* Sc2MgZrC [P4/mmm]: DFT-r2SCAN bulk modulus B 99 GPa
* Ba3Sc2TeO9 [P63mc]: DFT-r2SCAN bulk modulus B 114 GPa
* Ba₄Nb₂O₁₂Te [R3m]: DFT-r2SCAN bulk modulus B 109 GPa
* hafnium zirconium cobalt arsenide (HfZrCoAs) [P2₁/m]: DFT-r2SCAN bulk modulus B 144 GPa